Calculated properties

## tetragonal HfIn2OsZr [I4mm]
r2SCAN results
magnetic moment: 0.00 μB per atom

## rhombohedral Fe6Mn6O32Zn11 [R32]
r2SCAN+U results
calculated energy band gap: 1.58 eV

## HgInAs2 [P-4m2]
r2SCAN+rVV10 results
V/N: 27.8 A^3/atom

## Cu3Sn [P63/mmc], (0001) surface
r2SCAN+rVV10 results
work function: 4.71 eV